Simulation summary

r2SCAN+SOC + Boltzmann transport with a constant mean free path predicts that Al$_{2}$Ru$_{3}$B$_{2}$ [Cmmm] (r2SCAN structure, axes c < a < b) (remark: the same calculation in r2SCAN missed its lab check) has an ordinary Hall coefficient R$_{0}$ at 295 K in a weak field parallel to a (negative for electron-like carriers) of 0.377 ×10⁻¹⁰ m³/C, a normal Hall coefficient at 295 K (low field along b, negative for n-type conduction) of 0.937 ×10⁻¹⁰ m³/C, a low-field ordinary Hall coefficient R$_{H}$ at 295 K for B ∥ c of 0.072 ×10⁻¹⁰ m³/C and an ordinary Hall coefficient R$_{0}$ in the weak-field limit at 295 K, averaged over directions (negative for electron-like carriers) of 0.462 ×10⁻¹⁰ m³/C. RPBE on rescaled rev-vdW-DF2 geometries gives B diffusion toward the bulk at the Mo(110) surface (1.8 B atoms/nm², from its most stable site up to 2.15 Å deep to that 2.15 to 4.3 Å deep) (remark: not checked against measurements) an effective barrier for the overall process, ZPE not included of 1.74 eV. HISS gives V_O–N complex near the a-HfO$_{2}$/a-In$_{2}$O$_{3}$ interface (0.0 Å into the amorphous HfO2 from interface 1) (remark: one site in one model; a metastable level in HSE06; the same calculation in HSE06 missed its lab check) an ε(+1/0) − E$_{VBM}$, a-In$_{2}$O$_{3}$ of 2.59 eV and an ε(0/-1) − E$_{VBM}$, a-In$_{2}$O$_{3}$ of 2.14 eV. rev-vdW-DF2 gives the band of the torsion of OH bonded to Hf (one mode per cell) at the reacting site before the step Hf-O-H* + HfCl4 → Hf-O-HfCl3* + HCl (earlier: HfCl4 binds at O-H and loses Cl as HCl, then H2O replaces the grafted group's Cl with OH, releasing HCl (three times)) on (101)-oriented alpha-cristobalite SiO$_{2}$ with 4.9 Q3 Si-OH surface sites per nm² (1.6 nm² cell) (remark: not checked against measurements; less sure, as it couples to atoms that were held) an infrared band strength per cell for out-of-plane polarisation of 17 km/mol. r2SCAN ΔSCF on r2SCAN+rVV10 geometries predicts that an O atom (in Cl2HMoO2; bonded to Mo, and to Si of the surface) of reacted MoO2Cl2 (turned into Cl2HMoO2 (with H from the slab, on Si)) on H–Si(110) (one Si–H bond per top-layer atom) (coverage 0.80 per nm²) (remark: not checked against measurements; other products may be lower; less sure, as electrons probably drifted into a level that the hole pulls down) has an O 1s core-level shift (CLS) from the line of O bound to Mo in gas-phase MoO$_{2}$Cl$_{2}$ of -2.27 eV and a final-state component ΔE$_{final}$ of the O 1s shift from O bonded to Mo in MoO$_{2}$Cl$_{2}$ gas of -1.66 eV. transition-state theory on rev-vdW-DF2//r2SCAN+rVV10 gives the reaction [C2F3O2]* + Ru(tmm)(CO)3 → [C2F3O2]Ru(tmm)(CO)2* + CO (Ru(tmm)(CO)3 = tricarbonyl(trimethylenemethane)ruthenium) at a full inhibitor layer of CF3COOH (bound by CF3COOH → C2O2F3* + ½ H2; 5.6 per nm²) on bare TiN(100) surface (1.78 nm² cell, gas at 10 Pa) (remark: not checked against measurements; from a constrained structure, not a true saddle; its electronic state is in doubt; the final products' energy is unknown; with estimated vibrations) a log10 of the net rate per site in s⁻¹ at 150 °C, ignoring competing reactions of -97.6, a log10 of the net rate per site in s⁻¹ at 250 °C, ignoring competing reactions of -79.4 and a log10 of the net rate per site in s⁻¹ at 350 °C, ignoring competing reactions of -67.0. r2SCAN-D4//ωB97X-D3(BJ) gives the gas-phase addition pathway from MoOCl$_{4}$ + H$_{2}$ to MoH(OH)Cl$_{4}$ (remark: not checked against measurements) a reaction enthalpy ΔH$_{r}$ (298 K) of 79.6 kJ mol⁻¹. scalar-relativistic r2SCAN gives a system of two uncharged Na atoms in free space (lowest electronic state found, spin-unrestricted) a 2M_S at R = 0.125 Å of 2, a 2M_S at R = 0.15 Å of 2, a 2M_S at R = 0.2 Å of 2, a 2M_S at R = 0.25 Å of 2, a 2M_S at R = 0.3 Å of 2 and a 2M_S at R = 0.35 Å of 2.